Calculated properties

(0001)-oriented hcp Au surface, terminated by Au over Au by DFT (r2SCAN) → scalar surface stress ½ Tr f (positive if tensile) 2.6 N/m
Ge0.107Sn0.893S [Pnma], random alloy by r²SCAN+rVV10 → alloy mixing energy E_mix 2.4 meV atom⁻¹, regular-solution coefficient of the mixing energy 0.050 eV per shared site, crystallographic density Dx 5.00 g/cm3, excess volume relative to Vegard's law 0.2 %
β-Si3N4, Ge-O pair (Ge_Si–O_i) by hybrid DFT (HSE06) (remark: the host may rearrange around Ge_Si–O_i(-2)) → (0/2-) level relative to the valence band maximum 2.39 eV, (0/2-) level's depth below the conduction band minimum 3.38 eV
Ni2Si0.5Fe0.5O4 [Fd-3m, cubic], random solid solution by r²SCAN+U → alloy mixing energy E_mix 0.3 meV atom⁻¹, regular-solution coefficient of the mixing energy 0.008 eV per shared site, net magnetic spin moment μ_spin 0.14 μB/atom, crystallographic density Dx 5.46 g/cm3, excess volume relative to Vegard's law 0.2 %
α-Al2O3, Ge-H pair (Ge_Al–H_i) by DFT (r2SCAN) → metastable (2+/1+) level relative to the valence band maximum 4.28 eV, metastable (1+/0) level relative to the valence band maximum 3.13 eV
TlPtSe [C2/m] by r²SCAN+rVV10 → E_f -0.4 eV per atom
half-Heusler ScNiBi, Te-for-Bi substitution by r²SCAN with HSE06 band edges → (1+/0) level relative to the valence band maximum 0.24 eV, (1+/0) level's depth below the conduction band minimum 0.02 eV
CuAu-I ordered In0.5Ga0.5As, C-C pair (C_As–C_As), ordered alloy by hybrid DFT (HSE06) → total magnetic moment in charge state +2 0 μ_B, total magnetic moment in charge state -2 0 μ_B